Computed values

SnMoSe4 in Cm, neutral Se vacancy (next to 2 Mo and 1 Sn), 36-atom cell; DFT-r2SCAN; density of states within about 0.4 eV of the Fermi energy: 0.390 states/eV per atom
HfTiCu in P4/nmm, (110) surface, 10.8 Å film; MS0; density of states within about 0.2 eV of the Fermi energy: 1.009 states/eV per atom